Calculated properties

(10-11)-oriented Li3Al2 surface (R-3m, No. 166), top layer Li, then Al by DFT-r2SCAN → specific surface energy 0.89 J/m2
α-Al2O3 (R-3c, No. 167), complex of lanthanum substituting for aluminum and silicon substituting for aluminum by PBE0 → complex binding energy (La_Al (q = +2) + Si_Al (q = +1) ⇌ (La_Al-Si_Al) (q = +3), > 0 is attractive) -0.36 eV, complex binding energy (La_Al (q = +1) + Si_Al (q = +1) ⇌ (La_Al-Si_Al) (q = +2), > 0 is attractive) -0.08 eV, complex binding energy (La_Al (q = 0) + Si_Al (q = +1) ⇌ (La_Al-Si_Al) (q = +1), > 0 is attractive) 0.23 eV, complex binding energy (La_Al (q = 0) + Si_Al (q = -1) ⇌ (La_Al-Si_Al) (q = -1), > 0 is attractive) 0.50 eV
(001)-oriented PdPt2 surface (I4/mmm, No. 139), top layer a half layer of Pd, then Pt by DFT-r2SCAN → magnetization integrated within the sphere around each topmost Pd atom 0.40 μB, magnetization integrated within the sphere around each topmost Pt atom 0.35 μB
BaAl2Ge0.5Si1.5 (I4/mmm), random alloy by DFT-r2SCAN → mixing energy per atom (ΔE_mix) -0.1 meV/atom, symmetric Margules parameter W -0.001 eV per shared site, density 3.85 g cm⁻³, (V − V_Vegard)/V_Vegard 0.2 %